Calculated properties

Q: What does r²SCAN give for the 60 Ga atoms in amorphous Ga-Zn oxide (Ga:Zn = 5:1) (defect-free, quenched sample 6) (remark: such values missed their lab check; a learned potential made the glass)?
A: The mean size of the quadrupole coupling C_Q of ⁷¹Ga (over all) is 15.5 MHz, the mean size of the quadrupole coupling C_Q of ⁷¹Ga (over the 43 bonded to 4 O) is 16.4 MHz, the mean size of the quadrupole coupling C_Q of ⁷¹Ga (over the 14 bonded to 5 O) is 12.0 MHz and the mean size of the quadrupole coupling C_Q of ⁷¹Ga (over the 3 bonded to 6 O) is 19.4 MHz.

Q: What does binary-encounter-Bethe (BEB) theory on Hartree-Fock orbitals with an ωB97M-V threshold give for gaseous GeHMe2 (name: hydridodimethylgermanium) (remark: this method missed its lab check)?
A: The peak total electron-impact ionization cross section is 10.1 Å².

Q: What does HSE06 (partly with r2SCAN force constants) + T-matrix give for the point defect Ti_{Hf} in baddeleyite-type hafnium oxide (zero net charge) (remark: not checked against measurements; the host's anharmonic force constants fit less well than usual)?
A: The lowest resonant phonon-scattering frequency (sharp or broad, from the scattering phase shifts) is 6.2 THz.

Q: What does r²SCAN give for Sb_{Si}–Fᵢ in zinc blende GeSi (space group F-43m, No. 216) (an ordered alloy, charge 0, Cs symmetry, local vibrational mode: the 3rd highest of 5 found about its light atoms, in a phonon gap) (remark: the defect has a further local mode, which wasn't calculated)?
A: The share of the mode's kinetic energy (on the defect's F) is 0.61, the share of the mode's kinetic energy (on a Si 1.84 Å from the defect's F) is 0.12, the share of the mode's kinetic energy (on a nearby Ge, the highest in share of 4 such) is 0.05, the share of the mode's kinetic energy (on a nearby Sb) is 0.04, the share of the mode's kinetic energy (on a nearby Ge, the 2nd highest in share of 4 such) is 0.03 and the share of the mode's kinetic energy (on a nearby Ge, the 3rd highest in share of 4 such) is 0.02.

Task: estimate the r2SCAN+rVV10 result for Hf(NMe2)4 adsorbed on Pt(111), with a quarter layer of O in fcc hollows (2×2) (coverage 0.94 per nm², intact) (remark: partly dissociated, with a bond stretched by over 18%; at best metastable, as a reacted form is lower in r2SCAN+rVV10; a bond of the surface opens).
Answer: net Bader charge on the adsorbate 0.86 e and work function change on adsorption -1.61 eV

Q: What does LAK on r2SCAN geometries give for an O atom (bonded to 3 Ga; 2.79 Å from the defect) (the lower in coupling of 2 such) at an O vacancy with two H 3.4 and 5.8 Å away (charge +2; as one H on metal and a hydroxyl; the missing O was bonded to 2 Ga and 1 Zn; the metals nearest to the vacant site are Ga at 1.7 Å, Ga at 2.0 Å, Zn at 2.2 Å, Ga at 3.3 Å and Zn at 3.4 Å) in amorphous ternary oxide containing gallium and zinc in a mole ratio of 2 to 1 (remark: such values missed their lab check; a learned potential made the glass; includes a lasting rearrangement of the glass)?
A: The quadrupole coupling C_Q of ¹⁷O is 5.13 MHz.

Q: What does r²SCAN give for the V_O+H complex in a-InGeO with In:Ge = 5:1 (charge state -1, H bonded to Ge (1.65 Å) and In (2.01 Å), closest O 2.34 Å away from H) (remark: a learned potential made the glass; this method's wavenumbers just missed their lab check)?
A: The highest harmonic wavenumber of H is 1652 cm-1 and the Bader charge of H is -0.44 e.

Task: estimate the r²SCAN result for Ar hopping between interstitial positions in tungsten (space group Im-3m, No. 229) (highest-energy TS for 3D migration, Ar neighbors: 5 W).
Answer: Bader charge of Ar -0.61 e and Bader volume of Ar 11.6 Å³

Q: What does HSE06 on r2SCAN geometries give for an O atom (bonded to 2 In and 1 Ga; 3.73 Å from the defect) at an O vacancy (charge 0; the missing O was bonded to 2 In and 1 Ga; nearest metals Ga at 1.5 Å, In at 1.8 Å, In at 2.3 Å, Ga at 3.4 Å and Ga at 3.4 Å) in amorphous ternary oxide containing indium and gallium in a mole ratio of 1 to 2 (remark: such values missed their lab check; a learned potential made the glass)?
A: The quadrupole coupling C_Q of ¹⁷O is 5.45 MHz.

Task: estimate the PBEsol on HSE06 geometries result for Al_{Sn}–F_{O} in rutile tin dioxide (charge +1, spin 1/2, about Cs symmetry, nucleus: Al with 5 O at 1.85 to 2.04 Å, part of the defect, 2.04 Å from the atom with the most spin).
Answer: quadrupole coupling eQVzz/h of ²⁷Al 7.31 MHz and net spin on the atom (in its Voronoi cell) -0.006 electrons

Task: estimate the PBE0-D3(BJ)/SMD//B3LYP-D4 result for Si cluster model SiH(SiH₃)₂-H undergoing Si-H oxidation by H₂O₂ in water ([etchant] = 1 mol/L, no additional explicit waters, single-step oxidation) (remark: this method missed its lab check).
Answer: Gibbs energy of the reactant complex relative to the separated reactants (25 °C) 23.7 kJ/mol, Gibbs energy of the transition state relative to the separated reactants (Si-O forms, H-O forms, Si-H breaks and O-O breaks, 25 °C) 167.6 kJ/mol and Gibbs energy of the product complex relative to the separated reactants (25 °C) -390.6 kJ/mol

Q: What does r²SCAN give for the point defect Pᵢ in cubic indium phosphide (space group F-43m, No. 216) (net spin moment: 1 μB for charge 0, 0 μB for charge -1) (remark: one charge would lose its carrier to a band; such values missed their lab check)?
A: The relaxation energy (charge 0, from the geometry of charge -1) is 0.30 eV, the Huang Rhys factor (charge 0, from the geometry of charge -1) is 37, the effective phonon energy (charge 0, along the 0/-1 configuration coordinate) is 7 meV, the relaxation energy (charge -1, from the geometry of charge 0) is 0.29 eV, the Huang Rhys factor (charge -1, from the geometry of charge 0) is 24 and the effective phonon energy (charge -1, along the 0/-1 configuration coordinate) is 11 meV.

Q: What does r2SCAN on HSE06 geometries give for Si on B's site in BN (space group F-43m) (charge 0, spin 1/2, about C3v symmetry, nucleus: Si with 4 N at 1.68 to 1.69 Å, part of the defect and with the most spin) (remark: this charge is never the stable one; the cell is far too small for this state; the isotropic part lacks core polarization)?
A: The isotropic ²⁹Si hyperfine coupling a is -9.87 MHz and the axial ²⁹Si hyperfine coupling b (A∥ = a + 2b) is -4.40 MHz.

Task: estimate the PBE0-D3(BJ)//ωB97X-D3(BJ) result for the gas-phase dissociative ionization e⁻ + BMe2(NC4H8) → BMe2 + NC4H8⁺ (rearranged) + 2 e⁻ (ligand: pyrrolidino) (remark: not checked against measurements).
Answer: thermochemical threshold energy at 0 K 10.41 eV

Q: What does transition-state theory on HSE06-D3(BJ)//r2SCAN+rVV10 give for the reaction O-SiMe2(OMe)* + O3 → O-SiMe(OMe)(OOOMe)* (oxidant's insertion; following O-H* + SiMe2(OMe)2 → O-SiMe2(OMe)* + MeOH; the grafted Si is bonded to one O of the surface) on hydroxylated α-cristobalite SiO₂(101) with 4.9 single silanols per nm² (1.63 nm² surface cell) (remark: not checked against measurements; a lower path may exist; one determinant describes ozone poorly)?
A: The log10 of the rate of crossing the barrier in s⁻¹ (from the gas at 1 Torr, per free site, 100 °C) is -13.0, the log10 of the rate of crossing the barrier in s⁻¹ (from the gas at 1 Torr, per free site, 200 °C) is -9.8, the log10 of the rate of crossing the barrier in s⁻¹ (from the gas at 1 Torr, per free site, 300 °C) is -7.7, the log10 of the rate of crossing the barrier in s⁻¹ (from the gas at 1 Torr, per free site, 400 °C) is -6.2, the log10 of the rate constant of crossing the barrier in s⁻¹ (from the adsorbed state, 100 °C) is -5.2 and the log10 of the rate constant of crossing the barrier in s⁻¹ (from the adsorbed state, 200 °C) is -1.6.

Q: What does HSE give for F_{O}–Fe_{Ga} in monoclinic gallium oxide (charge +1, spin 5/2, on the O site with 3 Ga at a mean 1.91 Å and the Ga site with 6 O at a mean 2.00 Å, about C1 symmetry, nucleus: O with 3 Ga at 1.89 to 2.05 Å and 1 Fe at 2.10 Å, 2.1 Å from the atom with the most spin)?
A: The isotropic ¹⁷O hyperfine coupling a is -9.25 MHz, the axial ¹⁷O hyperfine coupling b (A∥ = a + 2b) is -2.42 MHz, the quadrupole coupling eQVzz/h of ¹⁷O is -2.48 MHz, the field-gradient asymmetry η is 0.49, the net spin on the atom (in its Voronoi cell) is 0.075 electrons and the net s spin on the atom (in its PAW sphere) is 0.006 electrons.